Calculated properties

1. underdense amorphous InGaZnO4 of density 5.53 g/cm³, Zn atom (bonded to 4 O; 3.53 Å from the defect) at an O vacancy holding two H (charge 0; as two H on metals; the missing O was bonded to 2 In and 1 Zn; nearest metals In at 2.0 Å, Zn at 2.1 Å, In at 2.1 Å, Zn at 3.6 Å and Zn at 3.6 Å): r2SCAN (remark: such values missed their lab check; a learned potential made the glass) quadrupole coupling C_Q of ⁶⁷Zn 35.8 MHz, field-gradient asymmetry η 0.46